Calculated properties

Compound  Space group  Theory  Mean atomic volume [A^3/atom]
BaAg2Sb2  P4/nmm  r2SCAN+rVV10  26.8